Crystal & Symmetry & Case & Method & Result \\
\hline
CsKNa2Se2 & P4mm, #99 & cell parameters taken from CsKNa2S2 & hybrid DFT (HSE06) & theoretical VBM–CBM gap 3.23 eV \\
Nb2Co & I4/mcm, #140 & - & HSE03 & electronic density of states near the Fermi level (within about 0.2 eV) 0.688 states/eV per atom \\